{"compound": "Ta3TiCo12", "space_group": "Immm, no. 71", "method": "DFT-PBEsol", "calculated Eg [eV]": 0.00}
{"compound": "Co2PtNi2", "space_group": "I4/mmm, no. 139", "method": "DFT-HSE06", "calculated Eg [eV]": 0.00}
{"compound": "ZrVAg2Ga4", "space_group": "P4mm, no. 99", "method": "DFT-HSE06", "calculated Eg [eV]": 0.00}
{"compound": "Ti4Ag3Au3", "space_group": "Cmmm, no. 65", "method": "DFT-r2SCAN", "calculated Eg [eV]": 0.00}